Calculated properties

When the (F_O + V_O) complex in α-quartz SiO2 (charge 0, spin 1/2, about C1 symmetry, nucleus: O with 2 Si at 1.62 to 1.65 Å, 1.65 Å from the atom with the most spin, the higher in isotropic coupling's size of 2 such) is calculated with DD-PBE0 on HSE06 geometries, the isotropic ¹⁷O hyperfine coupling a is -14.1 MHz, the axial ¹⁷O hyperfine coupling b (A∥ = a + 2b) is -9.32 MHz, the quadrupole coupling eQVzz/h of ¹⁷O is -5.43 MHz and the net spin on the atom (in its Voronoi cell) is 0.053 electrons.
When an isolated system of one neutral krypton atom and one neutral rubidium atom (lowest state found, φ defined by V(r) = (Z_1Z_2e²/4πε_0r)φ(r)) is calculated with scalar-relativistic r2SCAN (remark: not checked against measurements), the screening function (2.2 Å apart) is 0.000483, the screening function (2.4 Å apart) is 0.000275, the screening function (2.6 Å apart) is 0.000153, the screening function (2.8 Å apart) is 8.46e-05, the screening function (3 Å apart) is 4.68e-05 and the screening function (3.25 Å apart) is 2.31e-05.
When a Ga atom (bonded to 5 O; 3.29 Å from the defect) at an O vacancy (charge 0; the missing O was bonded to 2 In and 1 Zn; nearest metals In at 1.8 Å, Zn at 2.2 Å, In at 2.5 Å, Ga at 3.3 Å and In at 3.6 Å) in a-InGaZnO4 at a low density of 4.75 g/cm³ is calculated with r2SCAN (remark: such values missed their lab check; a learned potential made the glass; includes a lasting rearrangement of the glass), the quadrupole coupling C_Q of ⁷¹Ga is 12.2 MHz and the field-gradient asymmetry η is 0.83.
We ran optB88-vdW//rev-vdW-DF2 on the reaction Ru(EtCp)2* → Ru(cyclo[C(CH2CH2)CHCHCHCH])(EtCp)* + H* on Ru(10-11) (remark: this method puts whole depositions too far uphill) and found that its reaction energy (each species adsorbed separately) is -2.35 eV.
We ran r2SCAN+rVV10 on the removal of one surface atom as HfF4(g) on hydroxylated monoclinic HfO2(001), with 7.6 bridging OH per nm², after adsorbing 7.6 HF per nm² (1.05 nm² cell) (remark: not checked against measurements; a rebuilt layer, which a real surface needn't reach; an upper bound) and found that its removal energy (at the easiest site found, with any ligands taken from the surface) is 6.20 eV.
When OBO(a) → BO(a) + O(a) on the Rh(211) facet is calculated with optB88-vdW//rev-vdW-DF2 (remark: not checked against measurements), the reaction energy (each species adsorbed separately) is 0.34 eV.
When the initial uptake of MoCl5 after the inhibitor benzaldehyde (100 Pa; a layer with a one-molecule gap in each cell wherever it stays) on bare W(110) versus amorphous Si3N4 with 4.3 NH2 and 4.3 NH per nm² (precursor at 10 Pa) is calculated with transition-state theory on r2SCAN+rVV10 (no better than guessing on published processes) (remark: this method missed its lab check on sticking probabilities; first steps on ideal surfaces, not a film's selectivity; one patch of a glass that a learned potential made; the slab has a lower form; this approach missed its lab check on selectivity; uptake on Si3N4 may be too high; uptake on W(110) may be too high), the log10 of the uptake rate on W(110) over that on Si3N4 (250 °C) is 0.0, the log10 of the uptake rate on W(110) over that on Si3N4 (400 °C) is 0.1 and the log10 of the uptake rate on W(110) over that on Si3N4 (550 °C) is 0.5.
We ran rev-vdW-DF2 on the band of the symmetric Mo-Cl stretch of Cl bonded to Mo (mixed with the motion of the slab's own bonds; one mode per cell) at the reacting site after the step Si-H* + MoCl5 → Si-MoCl4* + HCl on hydrogen-terminated silicon (100)-(2×1) with one hydrogen atom at each end of every dimer (simulation cell of 1.2 nm²) (remark: the product may have lower forms; less sure, as it couples to atoms that were held) and found that its harmonic wavenumber is 366 cm-1.